First-principles data

[AM05] V2Cr2C3 (space group C2/m): computed band gap = 0.00 eV